Calculated properties

Within HSE06, Ca2Si5N8 [P21] is found to have an average volume per atom of 11.7 A^3/atom.

Within r2SCAN, the (110) surface plane of cubic Zn<sub>7</sub>Be<sub>24</sub>GeTe<sub>32</sub> [P-43m] is found to have an E<sub>surf</sub> of 0.32 J/m^2.